First-principles data

Crystal & Symmetry & Method & Compression modulus [GPa] \\
\hline
Sb3 Se4 & C2/m & r2SCAN+D4 & 29 \\
Gd1 Hg1 Ni2 & Pmma & DFT-r2SCAN & 104 \\
Zr2CdAl & P4/mmm & DFT-r2SCAN & 101 \\
Ag2 Ge1 Hg1 S2 Te2 & C2 & r2SCAN+rVV10 & 41 \\
Ca1 Ga1 Ho1 O4 & Pnma & DFT-r2SCAN & 133 \\
B2 OsAl & - & r2SCAN+rVV10 & 261 \\
Al3 Ge2 Ni1 Y3 & P-62m & DFT-r2SCAN & 92 \\
Cu4 P2 Sc1 & P42/mnm & DFT-r2SCAN & 141 \\
η2-CuAl & - & DFT-r2SCAN & 127 \\
Co5 Nb1 & F-43m & DFT-r2SCAN & 205 \\
ordered InSb0.25P0.75 & Amm2 & r2SCAN+rVV10 & 62 \\
Mo7 O56 P16 Sn1 & P-1 & r2SCAN+U & 61 \\
In2Te2S & Cc & r2SCAN+rVV10 & 28 \\
Be1 In2 N4 Si1 & I-4 & DFT-r2SCAN & 180 \\
half-Heusler LaPdBi & - & r2SCAN+rVV10 & 80 \\
Cu3 Er1 Ni4 O12 & Im-3 & DFT-r2SCAN & 230 \\
Ni8 Si2 Zn1 & C2/m & DFT-r2SCAN & 200 \\
Rh5B2 & C2/c & DFT-r2SCAN & 272 \\
Cd2 Si1 Te4 & I-4 & DFT-r2SCAN & 29 \\
ZnNi2O4 & I41/a & r2SCAN+U & 190 \\
Ba24 Mo7 O48 Ru1 & P-1 & DFT-r2SCAN & 94 \\
Ga2 Mg1 Ti1 & P4/mmm & DFT-r2SCAN & 85 \\
K1 Mg1 O9 P3 & P-6c2 & DFT-r2SCAN & 64 \\
praseodymium orthogallate & Pnma & r2SCAN+rVV10 & 188 \\